Computed values

La5IrSe4 (space group #139) by r2SCAN+rVV10 => mean Bader atomic volume of lanthanum 23.0 Å³, mean Bader atomic volume of iridium 33.6 Å³, mean Bader atomic volume of selenium 32.7 Å³
Cs2PtH6 (space group #225) by r²SCAN => mean Bader atomic volume of cesium 40.0 Å³, mean Bader atomic volume of platinum 21.1 Å³, mean Bader atomic volume of hydrogen 10.8 Å³
NaCo2As3O10 (space group #2) by r2SCAN+U => mean Bader atomic volume of sodium 9.1 Å³, mean Bader atomic volume of cobalt 9.3 Å³, mean Bader atomic volume of arsenic 7.6 Å³, mean Bader atomic volume of oxygen 14.9 Å³
Ba3AlSb2O9 (space group #164) by r²SCAN => mean Bader atomic volume of barium 20.9 Å³, mean Bader atomic volume of aluminum 3.5 Å³, mean Bader atomic volume of antimony 10.1 Å³, mean Bader atomic volume of oxygen 12.9 Å³
RaSrCu2O4 (space group #123) by r2SCAN+U => mean Bader atomic volume of radium 25.7 Å³, mean Bader atomic volume of strontium 15.3 Å³, mean Bader atomic volume of copper 12.4 Å³, mean Bader atomic volume of oxygen 12.8 Å³
Sr5Hf3F22 (space group #18) by r²SCAN => mean Bader atomic volume of strontium 15.9 Å³, mean Bader atomic volume of hafnium 9.3 Å³, mean Bader atomic volume of fluorine 13.4 Å³
VZn (space group #67) by r²SCAN => mean Bader atomic volume of vanadium 12.5 Å³, mean Bader atomic volume of zinc 14.4 Å³
Sr2Pd3Ga2 (space group C2/m) by r²SCAN => mean Bader atomic volume of strontium 20.1 Å³, mean Bader atomic volume of palladium 24.7 Å³, mean Bader atomic volume of gallium 19.6 Å³
NaZnVO4 (space group #82) by r²SCAN => mean Bader atomic volume of sodium 9.5 Å³, mean Bader atomic volume of zinc 11.3 Å³, mean Bader atomic volume of vanadium 7.6 Å³, mean Bader atomic volume of oxygen 18.6 Å³
antimony pentachloride (space group #14) by r2SCAN+rVV10 => mean Bader atomic volume of antimony 12.6 Å³, mean Bader atomic volume of chlorine 29.8 Å³
Fe3Ni4 (space group #71) by r²SCAN => mean Bader atomic volume of iron 10.6 Å³, mean Bader atomic volume of nickel 11.5 Å³
Rb3Li2ZnF9 (space group #164) by r²SCAN => mean Bader atomic volume of rubidium 22.3 Å³, mean Bader atomic volume of lithium 3.3 Å³, mean Bader atomic volume of zinc 6.9 Å³, mean Bader atomic volume of fluorine 14.6 Å³
Ca3Cu5Ga6 (space group Pmmn) by r²SCAN => mean Bader atomic volume of calcium 13.2 Å³, mean Bader atomic volume of copper 17.2 Å³, mean Bader atomic volume of gallium 19.0 Å³
Na4U3MoN8 (space group #166) by r²SCAN => mean Bader atomic volume of sodium 8.7 Å³, mean Bader atomic volume of uranium 15.8 Å³, mean Bader atomic volume of molybdenum 14.4 Å³, mean Bader atomic volume of nitrogen 16.0 Å³
NaTl2PSe4 (space group #121) by r2SCAN+rVV10 => mean Bader atomic volume of sodium 10.2 Å³, mean Bader atomic volume of thallium 29.3 Å³, mean Bader atomic volume of phosphorus 15.1 Å³, mean Bader atomic volume of selenium 33.7 Å³
Ca2Y (space group #63) by r²SCAN => mean Bader atomic volume of calcium 28.5 Å³, mean Bader atomic volume of yttrium 59.5 Å³
Co3Ni2Ir6 (space group #2) by r²SCAN => mean Bader atomic volume of cobalt 9.9 Å³, mean Bader atomic volume of nickel 10.1 Å³, mean Bader atomic volume of iridium 15.3 Å³
Y2PtGa10 (space group #139) by r²SCAN => mean Bader atomic volume of yttrium 17.6 Å³, mean Bader atomic volume of platinum 22.8 Å³, mean Bader atomic volume of gallium 18.7 Å³
Sc3FeRu2 (space group #123) by r²SCAN => mean Bader atomic volume of scandium 10.5 Å³, mean Bader atomic volume of iron 20.5 Å³, mean Bader atomic volume of ruthenium 23.9 Å³
Rb2MgMnH6 (space group #164) by r²SCAN => mean Bader atomic volume of rubidium 29.6 Å³, mean Bader atomic volume of magnesium 6.1 Å³, mean Bader atomic volume of manganese 12.3 Å³, mean Bader atomic volume of hydrogen 12.8 Å³
RbTlCu2Se2 (space group #63) by r2SCAN+rVV10 => mean Bader atomic volume of rubidium 27.3 Å³, mean Bader atomic volume of thallium 30.4 Å³, mean Bader atomic volume of copper 17.8 Å³, mean Bader atomic volume of selenium 34.2 Å³
VTeI (space group #11) by r2SCAN+rVV10 => mean Bader atomic volume of vanadium 12.0 Å³, mean Bader atomic volume of tellurium 37.3 Å³, mean Bader atomic volume of iodine 38.0 Å³
V4Co2N (space group #227) by r²SCAN => mean Bader atomic volume of vanadium 10.1 Å³, mean Bader atomic volume of cobalt 14.0 Å³, mean Bader atomic volume of nitrogen 9.8 Å³
Fr2Ag2HfSe4 (space group C222) by r2SCAN+rVV10 => mean Bader atomic volume of francium 41.2 Å³, mean Bader atomic volume of silver 23.3 Å³, mean Bader atomic volume of hafnium 14.9 Å³, mean Bader atomic volume of selenium 35.8 Å³